DFT results

According to PBEsol, a neutral Sc monovacancy (13-fold site) in MgSc3Au2 (P4/mmm) (54 atoms/cell) has an avg. 1NN radial relaxation around the defect (+ outward, − inward) of -0.033 angstrom and a maximum displacement of a host atom from its unrelaxed position of 0.666 angstrom.